NbVP (Pnma)
functional: DFT-r2SCAN
calculated bandgap energy: 0.00 eV

CuGaSeTe (I2₁2₁2₁, no. 24), temperature: 300
functional: Boltzmann equation in r²SCAN
average κL at 300 K (BTE, r2SCAN): 6.62 W m-1 K-1
smallest principal value of the lattice thermal conductivity tensor at 300 K from the Boltzmann transport equation with r²SCAN: 6.40 W m-1 K-1
lattice thermal conductivity anisotropy ratio κ_max/κ_min at 300 K (BTE, r2SCAN): 1.09
average frequency-normalised phonon broadening at 300 K at the r2SCAN level: 1.7 %

Cs₂ScInF₆ (cesium scandium indium fluoride) (Fm3̄m, no. 225)
functional: r²SCAN+rVV10
total magnetic moment per atom: 0.00 μB/atom

Ga3Se2S2 (C2/m)
functional: DFT-r2SCAN
mass density: 5.16 g/cm3
decomposition energy (negative if stable): 210 meV/atom
crystal binding energy relative to isolated atoms: 3.32 eV atom⁻¹
DOS at EF: 0.18 per eV per atom

Th3P4-type Nd₃S₄
functional: r²SCAN, harmonic
r2SCAN-calculated lowest optical vibrational frequency at Γ (minus sign for imaginary modes): 32 cm-1
highest q = 0 phonon frequency from the analytic part of the r2SCAN dynamical matrix: 286 cm-1
lowest cell-doubling phonon frequency (r2SCAN, negative if imaginary): 31 cm-1
phonon cutoff frequency from r2SCAN: 287 cm-1

Ca-Pd-Au compound CaPd₂Au₄ (I4/mmm, no. 139)
functional: DFT-r2SCAN
bulk modulus K: 125 GPa

As₂Cu₅O₁₀ (P1̄, no. 2)
functional: r²SCAN+U with the gap of HSE06, with independent particles
248 nm k value of the film: 0.60
refractive index n of the film at 248 nm: 2.00

SbSc₅Te₄ (I4/m, no. 87)
functional: DFT-r2SCAN
shear elastic modulus: 34 GPa
Young modulus: 87 GPa

Nb₃Mo₃SnSi (niobium molybdenum tin silicide) (R3, no. 146)
functional: the Boltzmann equation for a metal (on r²SCAN's electron-phonon coupling, with PBEsol's spin-orbit correction)
r2SCAN electron mean free path at 300 K, including any spin-orbit correction: 4.0 nm
resistivity due to phonon scattering at 300 K, calculated with the r2SCAN functional and any correction for spin-orbit interaction: 55.71 micro-ohm cm
line resistivity at 8 nm linewidth and 300 K (square cross-section, r2SCAN with any spin-orbit coupling correction): 71.4 micro-ohm cm
Drude relaxation time at 300 K (r2SCAN, with any spin-orbit correction): 9.9 fs
resistivity anisotropy ρ_max/ρ_min: 1.03
phonon-limited resistivity along the most conductive direction at 300 K: 54.51 micro-ohm cm

AsInSe (Pnma, no. 62)
functional: r²SCAN+rVV10
highest principal lattice thermal conductivity (LTC) at 300 K from an r2SCAN phonon BTE calculation: 10.93 W m-1 K-1

AsAuO₄ (C2/c, no. 15)
functional: HSEsol
atomic volume: 15.4 Å³ per atom

NaLiSe (sodium lithium selenide) (Pnma, no. 62)
functional: r²SCAN+rVV10
heat of formation: -1.36 eV atom⁻¹